First-principles data

formula, space group, case, theory, ΔV/V_0 [%]
AuAgIn2, P3m1, at 2 GPa, r2SCAN, -4.680
trigonal V4Mo3Ru2, P-3m1, at 2 GPa, r2SCAN, -0.756
trigonal Ni2AuIn2, P3m1, at 16 GPa, r2SCAN, -9.524
trigonal Pt2Pd3Si4, P3m1, at 5 GPa, r2SCAN, -3.498
rhombohedral NbCo3NiAg, R3m, at 2 GPa, r2SCAN, -1.017
trigonal Zr2TiSe3Te3, P3m1, at 3 GPa, r²SCAN+D3(BJ), -7.631
TiPt2S2Se4, P3m1, at 0.5 GPa, r²SCAN+D3(BJ), -1.549
tetragonal ordered BaIn2.5Al1.5, P-4m2, at 1 GPa, r2SCAN, -2.091
tetragonal Ti5WRu4, P4/mmm, at 4 GPa, r2SCAN, -1.712
rhombohedral In3Ga4Sb3As4, R3m, at 1.5 GPa, r2SCAN, -2.477
In2AlPAs2, P3m1, at 6 GPa, HSE06, -7.324
Pd4CuAgSn2, P4/nmm, at 4 GPa, r2SCAN, -2.456